Calculated properties

Calculations on an O–Si defect pair (O_P–Si_In) in InP (indium(III) phosphide) (charge +1, spin 1/2, about Cs symmetry, nucleus: In with 4 P at 2.55 to 2.58 Å, 4.17 Å from the atom with the most spin, mean of 2 alike) with r²SCAN on HSE06 geometries (remark: this charge is never the stable one; the isotropic part lacks core polarization; in a test radical the isotropic part was over 25% off the all-electron value) yield an A_iso(¹¹⁵In) of 53.6 MHz and an axial hyperfine parameter b for indium-115 (with A∥ = a + 2b) of 3.69 MHz.

With r²SCAN on HSE06 geometries, we obtain for N on O's site in bixbyite In2O3 (space group Ia-3) (charge +2, spin 1/2, about C1 symmetry, nucleus: In with 5 O at 2.11 to 2.23 Å and 1 N at 2.32 Å, 2.32 Å from the atom with the most spin) (remark: the isotropic part lacks core polarization) an A_iso(¹¹⁵In) of -114 MHz and an axial hyperfine parameter b for indium-115 (with A∥ = a + 2b) of 1.97 MHz.